DFT results

Q: What does GGA-PBE give for a (112̄0)-oriented surface of ordered HgS₀.₅Te₀.₅ (space group R3m) (6.6 Å thick film) (remark: doubtful: it includes the strain energy of another functional's geometry)?
A: The E_surf is 0.1 J m-2.

Q: What does GGA-PBE give for the (11-20) surface of Ge3C (space group R3m) (3.7 Å film)?
A: The E_surf is 0.4 J m-2.